DFT results

* Mn (manganese metal) in Im-3m: DFT-PBE (remark: not the ground state) incompressibility 236 GPa [expt.: Mn (I-43m): bulk modulus 118 GPa (293 K)]
* ZnC2Se2 in Pc: PET-OMAD-S (machine-learned potential) incompressibility 68 GPa